First-principles data

hexagonal Nb4AlSiC2 (P-6m2, #187), (11-20) surface, thickness t = 6.3 Å by DFT-r2SCAN => N(E) within ~0.2 eV of EF 0.530 states/eV per atom
tetragonal ZrCoSi (P4/nmm, #129), (100) surface, thickness t = 5.6 Å by r2SCAN+rVV10 => N(E) within ~0.2 eV of EF 0.795 states/eV per atom
LaPdGaAl2, (100) slab, t_film ≈ 9 Å, surface ∥ parent {100}_tet by DFT-r2SCAN => N(E) within ~0.2 eV of EF 0.626 states/eV per atom
trigonal nickel monoaluminide (P3m1, #156), (11-20) surface, thickness t = 8.2 Å by DFT (LDA) => N(E) within ~0.2 eV of EF 0.733 states/eV per atom
YbHg2 (P6/mmm) by DFT-PBEsol => N(E) within ~0.2 eV of EF 1.825 states/eV per atom, mean Fermi velocity ⟨vF⟩ 1.811 10⁵ m/s, shear modulus (VRH average) 24.82 GPa, E_Hill 65.20 GPa, C11 124.1 GPa, C12 64.20 GPa
LaYInGa, (110) slab, approximately 8 Å thick, with Pb on the outermost In sites by HISS+SOC => N(E) within ~0.2 eV of EF 0.564 states/eV per atom
monoclinic Y2Pd2Cu3 (C2/m, #12), (110) surface, thickness t = 7.7 Å by rev-vdW-DF2 => N(E) within ~0.2 eV of EF 0.581 states/eV per atom
orthorhombic Zr6FeCo5 (Cmmm, #65), (010) surface, thickness t = 20.0 Å by BEEF-vdW => N(E) within ~0.2 eV of EF 0.733 states/eV per atom, near-EF spin polarization 28.72 %, maximum spin magnetic moment on a single atom 1.114 μB
Ta2NbRu2Cu, (110) slab, approximately 8 Å thick, with Ir on the outermost Ru sites by vdW-DF3-opt2 => N(E) within ~0.2 eV of EF 0.763 states/eV per atom
rhombohedral Co2Cu5 (R-3m, #166) by DFT (LDA) => N(E) within ~0.2 eV of EF 0.515 states/eV per atom, near-EF spin polarization -37.18 %, maximum spin magnetic moment on a single atom 1.545 μB
tetragonal V8Al (I4/mmm, #139), (110) surface, thickness t = 18.9 Å by OFR2 => N(E) within ~0.2 eV of EF 1.456 states/eV per atom
Ti3Ir2Pt, (101) slab, film thickness ca. 11 Å, Miller indices {301} in the underlying tetragonal lattice, Rh substitution at the outermost Ir positions by DFT-r2SCAN => N(E) within ~0.2 eV of EF 0.847 states/eV per atom
tetragonal Mg2Zr2Ti (I4/mmm, #139), (110) surface, thickness t = 6.4 Å by DFT (LDA) => N(E) within ~0.2 eV of EF 1.395 states/eV per atom
tetragonal Au2AgZn (P4/mmm, #123), (110) surface, thickness t = 6.3 Å by WC (remark: doubtful) => N(E) within ~0.2 eV of EF 0.243 states/eV per atom
NiCuZnAl (P4mm), (110) surface, 8.2 Å film by DFT (LDA) => N(E) within ~0.2 eV of EF 0.395 states/eV per atom
rhombohedral vanadium aluminum carbide (R3m, #160), (11-20) surface, thickness t = 8.6 Å by r2SCAN+D3(BJ)-ATM => N(E) within ~0.2 eV of EF 0.613 states/eV per atom
orthorhombic VNiGe (Pnma, #62), (010) surface, thickness t = 5.4 Å by DFT-r2SCAN => N(E) within ~0.2 eV of EF 0.650 states/eV per atom, near-EF spin polarization 38.24 %, maximum spin magnetic moment on a single atom 2.319 μB
monoclinic Mg4CuIn (C2/c, #15), (010) surface, thickness t = 12.4 Å by GAM => N(E) within ~0.2 eV of EF 0.416 states/eV per atom
rhombohedral Co5NiCu (R3m, #160) by DFT-PBEsol => N(E) within ~0.2 eV of EF 0.994 states/eV per atom, near-EF spin polarization -67.46 %, maximum spin magnetic moment on a single atom 1.682 μB
monoclinic FePdNi4 (C2/m, #12), (110) surface, thickness t = 6.4 Å by DFT-HSE06 (remark: doubtful: the cells may be in different spin or electronic states, so their differences needn't come from the stated change) => N(E) within ~0.2 eV of EF 0.264 states/eV per atom, near-EF spin polarization -27.13 %, maximum spin magnetic moment on a single atom 3.511 μB
Zr3Sn, (001) slab, approximately 10 Å thick, with Pb on the outermost Sn sites by MGGAC => N(E) within ~0.2 eV of EF 1.059 states/eV per atom
ThCr2Si2-type SrCo2Si2, (100) surface, thickness t = 3.9 Å by DFT-HSE06 => N(E) within ~0.2 eV of EF 0.455 states/eV per atom
monoclinic Ag8In3 (C2/m, #12), (110) surface, thickness t = 7.4 Å by HISS (remark: doubtful) => N(E) within ~0.2 eV of EF 0.340 states/eV per atom
Zr2PdAl, (110) film, about 11 Å thick, with Ga for the outermost Al by DFT-HSE06 => N(E) within ~0.2 eV of EF 0.501 states/eV per atom